Simulation summary

[GGA-PBEsol] Fe₆PtAu [P4/mmm, No. 123], +0.75% uniaxial strain along [110]: strain averaged over the two transverse directions = -0.260 %
[GGA-PBE] Li6O2ClBr [P4/mmm], +2.4% uniaxial strain along [001]: strain averaged over the two transverse directions = -0.615 %
[GGA-PBE] MgSnZn₂O₄ [P-42m, No. 111], -1.6% uniaxial strain along [001]: strain averaged over the two transverse directions = 0.646 %
[GGA-PBEsol] Li₃Fe₃TeO₈ [R-3m, No. 166], +0.8% uniaxial strain along [0001]: strain averaged over the two transverse directions = -0.094 %
[GGA-PBE] SnGeSi₆ [P-42m, No. 111], +2.25% uniaxial strain along [110]: strain averaged over the two transverse directions = -0.470 %
[GGA-PBEsol] Mg₂Cd₄ZnSe₇ [R3m, No. 160], +1% uniaxial strain along [0001]: strain averaged over the two transverse directions = -0.306 %
[rev-vdW-DF2] Hg₃In₂S₆ [P3m1, No. 156], +1% uniaxial strain along [11-20]: strain averaged over the two transverse directions = -0.443 %
[GGA-PBEsol] Ge₃Si₃N₈ [R-3m, No. 166], +1.2% uniaxial strain along [0001]: strain averaged over the two transverse directions = -0.134 %
[GGA-PBEsol] AlN [P63/mmc], +1.5% uniaxial strain along [11-20]: strain averaged over the two transverse directions = -0.173 %
[r²SCAN] SbFeO₃ [R3m, No. 160], -1.5% uniaxial strain along [0001]: strain averaged over the two transverse directions = 0.192 %
[GGA-PBE] SrCr₂As₂ [I4/mmm, No. 139], +3.6% uniaxial strain along [001]: strain averaged over the two transverse directions = -1.221 %
[GGA-PBEsol] FePt₃ [P4/mmm, No. 123], +0.8% uniaxial strain along [001]: strain averaged over the two transverse directions = -0.298 %
[r²SCAN] chromium disilicide (CrSi₂) [P6₄22, No. 181], -1.2% uniaxial strain along [0001]: strain averaged over the two transverse directions = 0.269 %
[r²SCAN] PtZnSeTe [P4/mmm], -2.4% uniaxial strain along [110]: strain averaged over the two transverse directions = 0.526 %
[r²SCAN] ZrSnGeSi₃N₈ [R3m, No. 160], +2.4% uniaxial strain along [0001]: strain averaged over the two transverse directions = -0.430 %
[GGA-PBE] WMo₃ [R-3m, No. 166], -2.4% uniaxial strain along [1-100]: strain averaged over the two transverse directions = 0.767 %